Simulation summary

At the r2SCAN on HSE06 geometries level, B on Mg's site next to N on O's site in MgO [Fm-3m] (charge -1, spin 1/2, about Cs symmetry) (remark: this charge is never the stable one) shows an integrated spin density summed over all B sites of 0.67 electrons, an integrated spin density summed over all Mg sites of 0.05 electrons, an integrated spin density summed over all N sites of 0.04 electrons and an integrated spin density summed over all O sites of 0.24 electrons.

At the HSE level, a defect pair of C at the B position and Mg at the B position in h-boron nitride (at the measured lattice, charge +1, spin 1/2, about C1 symmetry) shows an integrated spin density summed over all B sites of 0.02 electrons, an integrated spin density summed over all C sites of 0.00 electrons, an integrated spin density summed over all Mg sites of 0.00 electrons and an integrated spin density summed over all N sites of 0.98 electrons.

At the r2SCAN on HSE06 geometries level, a defect pair of B at the Si position and N at the O position in hafnium silicate [No. 141] (charge -1, spin 1/2, about Cs symmetry) shows an integrated spin density summed over all B sites of 0.00 electrons, an integrated spin density summed over all Hf sites of 0.00 electrons, an integrated spin density summed over all N sites of 0.86 electrons, an integrated spin density summed over all O sites of 0.15 electrons and an integrated spin density summed over all Si sites of 0.00 electrons.